Calculated properties

compound & system & functional & remark & result \\
\hline
C substituting for Si at the metastable form of the coincidence interface of Si-terminated NiSi2(111) with O-terminated α-quartz SiO2(0001) & solute coverage 1 atom per 0.88 nm², 7:4 coincidence cell, 19.1° rotation, SiO$_{2}$ strained 2.4% and 2.4% & RPBE & the same calculation in r2SCAN missed its lab check; an idealized interface, with no sites tried inside the SiO2; the partner has distorted; the clean interface may be only metastable; a lower, rearranged form isn't counted; may depend strongly on the coverage; the conductor would break within itself first; the fracture surfaces are metastable; the bare oxygen-rich face may have a lower form & Rice-Wang change in work of separation per solute atom, solute on the NiSi$_{2}$ fracture surface (negative if embrittling) -0.54 eV \\
Cu substituting for Ni at the Σ5 (310)[001] symmetric tilt grain boundary in fluorite NiSi$_{2}$ & solute coverage of one atom per 0.92 nm² & RPBE & not checked against measurements; the fracture surfaces are metastable; the cut leaves faces that lie above the crystal's plain ones & change in ideal work of separation per segregant atom, Rice-Wang thermodynamic model, segregant at its most favourable site on either fracture surface (negative if embrittling) -0.17 eV \\
In segregated at the Σ5 (310)[001] symmetric tilt grain boundary in fcc Ir & solute coverage of one atom per 0.94 nm² & RPBE & only its sign in r2SCAN was checked against measurements & change in ideal work of separation per segregant atom, Rice-Wang thermodynamic model, segregant at its most favourable site on either fracture surface (negative if embrittling) -1.45 eV \\
Y at the Σ7 (21-30)[0001] symmetric tilt grain boundary in hcp Ru & one solute atom per 0.61 nm² & RPBE & only its sign in r2SCAN was checked against measurements; the host has moments that may be an artifact & solute-induced change in the work of separation per solute atom in the Rice-Wang model, solute staying where cleavage leaves it (negative = embrittling) -0.46 eV \\
chromium at the coincidence-lattice interface of copper (111) with the nitrogen-terminated (0001) face of WC-type TaN & solute coverage 1 atom per 0.66 nm², 4:3 coincidence cell, 30° rotation, TaN strained -0.6% and -0.6% & GGA-PBEsol & the same calculation in r2SCAN missed its lab check; an idealized interface, with no sites tried inside the TaN; the two sides sheared, so it depends on the coverage; the fracture surfaces are metastable & Rice-Wang change in work of separation per solute atom, solute on the TaN fracture surface (negative if embrittling) -0.92 eV \\